First-principles data

formula; case; method; remark; maximum total EI cross section [Å²]; energy of the electron-impact ionisation cross-section maximum [eV]
gaseous MoF6; name: molybdenum hexafluoride; binary-encounter-Bethe (BEB) theory on Hartree-Fock orbitals with an ωB97M-V threshold; "not checked against measurements; Hartree-Fock's electronic state may differ from DFT's"; 8.71; 130
gaseous SnH2(NH3); name: amminedihydridotin; binary-encounter-Bethe (BEB) theory on Hartree-Fock orbitals with an ωB97M-V threshold; not checked against measurements; 8.93; 54
gaseous SnMe3; name: trimethyltin; binary-encounter-Bethe (BEB) theory on Hartree-Fock orbitals with an ωB97M-V threshold; not checked against measurements; 13.4; 65
gaseous IrClBr3; name: tribromochloroiridium; binary-encounter-Bethe (BEB) theory on Hartree-Fock orbitals with an ωB97M-V threshold; "not checked against measurements; its ionization threshold is unsure; Hartree-Fock's electronic state may differ from DFT's; a ground state's spin is unsure"; 18.7; 68
gaseous SnMe2(tBu); name: (tert-butyl)dimethyltin; binary-encounter-Bethe (BEB) theory on Hartree-Fock orbitals with an ωB97M-V threshold; not checked against measurements; 21.0; 68
gaseous In(NHMe); name: (methylamido)indium; binary-encounter-Bethe (BEB) theory on Hartree-Fock orbitals with an ωB97M-V threshold; not checked against measurements; 10.1; 71
gaseous TiEtCl; name: chloro(ethyl)titanium; binary-encounter-Bethe (BEB) theory on Hartree-Fock orbitals with an ωB97M-V threshold; "not checked against measurements; its ionization threshold is unsure; Hartree-Fock's electronic state may differ from DFT's"; 12.7; 72
gaseous InH2(NEt2); name: (diethylamido)dihydridoindium; binary-encounter-Bethe (BEB) theory on Hartree-Fock orbitals with an ωB97M-V threshold; not checked against measurements; 17.9; 75
gaseous IrCp2; name: bis(cyclopentadienyl)iridium; binary-encounter-Bethe (BEB) theory on Hartree-Fock orbitals with an ωB97M-V threshold; "not checked against measurements; Hartree-Fock's electronic state may differ from DFT's"; 28.9; 72
gaseous CoCl3; name: cobalt trichloride; binary-encounter-Bethe (BEB) theory on Hartree-Fock orbitals with an ωB97M-V threshold; "not checked against measurements; Hartree-Fock's electronic state may differ from DFT's"; 11.2; 75
gaseous PtCp(OH); name: (cyclopentadienyl)(hydroxo)platinum; binary-encounter-Bethe (BEB) theory on Hartree-Fock orbitals with an ωB97M-V threshold; "not checked against measurements; Hartree-Fock's electronic state may differ from DFT's"; 18.0; 80
gaseous SiMe2(NHMe); name: dimethyl(methylamido)silicon; binary-encounter-Bethe (BEB) theory on Hartree-Fock orbitals with an ωB97M-V threshold; not checked against measurements; 14.6; 70